Task: estimate the ωB97M-V//ωB97X-D3(BJ) result for gaseous FeCp(SiH3)(CO) (name: carbonyl(cyclopentadienyl)(silyl)iron) (remark: a ground state's spin is unsure).
Answer: change in the cation's energy on relaxing from the neutral's geometry (the cation is rearranged) -1.06 eV

Q: What does ωB97M-V//ωB97X-D3(BJ) give for gaseous GaCpMe (name: (cyclopentadienyl)(methyl)gallium)?
A: The change in the cation's energy on relaxing from the neutral's geometry is -1.62 eV and the change in the anion's energy on relaxing from the neutral's geometry (the anion is rearranged) is -0.80 eV.